Calculated properties

Within PBEsol ΔSCF on HSE06 geometries, a Zr atom (bonded to 7 O at 1.97 to 2.54 Å; 2.2 Å from the defect's centre; 1.3 Å into the orthorhombic Hf0.5Zr0.5O2 from the interface) at an O vacancy (charge +2; 0.4 Å into the orthorhombic Hf0.5Zr0.5O2 from the interface) in a stack of o-Hf0.5Zr0.5O2(100)/a-SiO2 heterostructure (remark: atoms' shifts narrowly missed their lab check; one small model of the interface; the alloy is an ordered stand-in; atoms move off their sites) is found to have a Zr 3d CLS vs. the same atom with the defect absent of 0.62 eV, an initial-state Zr 3d binding energy shift relative to the same atom in the defect-free structure of 0.68 eV and a core-hole screening contribution to the Zr 3d shift with respect to the same atom in the absence of the defect of -0.06 eV.

Within HSE06 on r2SCAN geometries, a Zn atom (bonded to 4 O at 1.92 to 2.05 Å) in amorphous mixed oxide of indium, gallium and zinc in the atomic proportions 4:2:3 (quenched structure 4, no defects) (remark: such values missed their lab check; a learned potential made the glass) is found to have a zinc-67 quadrupolar coupling C_Q of 26.1 MHz.

Within r2SCAN ΔSCF, a metal with a share of the trapped electrons at interstitial H (charge -1; with two electrons trapped on metals) in amorphous oxide of In and Ga in the atomic ratio 3:1 (remark: not checked against measurements; a learned potential made the glass; without the cell's charged background, about 0.2 eV higher per unit of positive charge; some sites may ionize in a larger cell; some sites include a lasting rearrangement of the glass; most sites are probably less stable than at charge +1) is found to have a Ga 2p XPS binding-energy shift from the element's average in the defect-free film (mean over 4 Ga-occupied sites) of -0.27 eV, a min. ΔBE(Ga 2p) (4 Ga sites, vs. mean Ga BE of the defect-free film) of -0.60 eV and a ΔBE(Ga 2p) relative to the Ga mean in the defect-free film (max of 4 Ga sites) of -0.13 eV.

the conversion of adsorbed Al(CH3)2ClF and adsorbed TaF4 into adsorbed Ta(CH3)F4 and adsorbed Al(CH3)ClF on Al-terminated Al3Ta(110) was studied in harmonic transition-state theory on rev-vdW-DF2 (remark: this method missed its lab check on barriers; the saddle is only one stage's, and another may be higher; the barrier may be too low, as DFT didn't follow the whole path; DFT didn't follow the whole path), where its log10 k_fwd (s⁻¹ per site, unit coverages) at 200 °C equals -1.1, its log10 k_fwd (s⁻¹ per site, unit coverages) at 300 °C equals 1.0, its log10 k_fwd (s⁻¹ per site, unit coverages) at 400 °C equals 2.5 and its 300 °C reverse rate constant per site at unit coverages, log10(k/s⁻¹) equals 1.3.

Within r2SCAN+rVV10, the reaction Si-O + H2O → Si-OH + H-O of one molecule with one Si-O bond in densified glassy SiO2 (before the reactant molecule is introduced, at a 1.63 Å bond chosen as representative, target Si bound to 4 O, leaving-group O shared by 2 Si with a bridging angle of 131°) (remark: the glass is a bond-switching model) is found to have a Bader effective charge of the Si being attacked of 3.26 e and an atoms-in-molecules (AIM) net charge of the leaving oxygen of -1.63 e.

Within r2SCAN + T-matrix and Boltzmann transport, a Ge atom occupying a Si lattice site in beta-silicon nitride (q = -2, Ge relaxed into a vacancy–Ge_i-like complex, phonon–electron scattering omitted, n_def = 1 × 10^20 cm^-3, directional avg.) (remark: this method missed its lab check on dopants that give free carriers; the defect's scattering is probably a little low; may not be converged in the phonon mesh; this method makes the pure crystal's conductivity far too high) is found to have an excess thermal resistivity at 300 K of 7.7 m K/kW.

Within r2SCAN on r2SCAN+rVV10 geometries, an interstitial Li at the 180° domain wall on (010) in polar orthorhombic (Pca21) Hf0.5Zr0.5O2 (Pbca-like wall with tetragonal mode reversed and polar layers in registry, layered cation order along c, q = +1, defect at (0, 0, 0.5) in the nonpolar parent cell, one defect per 53 Å² of wall, wall motion with O passing through the cation plane) (remark: not checked against measurements; uncorrected for its images' field, which can attract the wall) is found to have an easier-direction activation barrier for a domain-wall step across the defect of 0.775 eV, an energy barrier for the domain wall to step through the defect in the harder direction of 0.807 eV, an overall energy barrier for the domain wall to pass the defect, easier direction of 0.927 eV and a ΔE_barrier for the DW to pass the defect, overall, harder direction of 0.927 eV.

Within PBE0-D3(BJ), gaseous ZrCp(OEt)3 is found to have a min. d(Zr-C) (central atom–ligand) of 2.534 Å, a longest center-to-ligand Zr-C distance of 2.543 Å, a Zr-O bond distance, center to ligand of 1.936 Å, an IAO charge on the central Zr of 1.52 e and a q(Zr) of the central atom from Bader analysis of 2.50 e.